DFT results

| crystal | case | theory | quadrupole coupling eQVzz/h of ⁹¹Zr [MHz] | net spin on the atom (in its Voronoi cell) [electrons] |
|---|---|---|---|---|
| monoclinic zirconium oxide | complex of nitrogen substituting for oxygen and aluminum substituting for zirconium (N_O–Al_Zr), charge +3, spin 1/2, on the O site with 3 Zr at a mean 2.09 Å, about C1 symmetry, nucleus: Zr with 6 O at 2.01 to 2.28 Å and 1 N at 2.86 Å, 2.86 Å from the atom with the most spin | PBEsol on HSE06 geometries | 55.9 | 0.023 |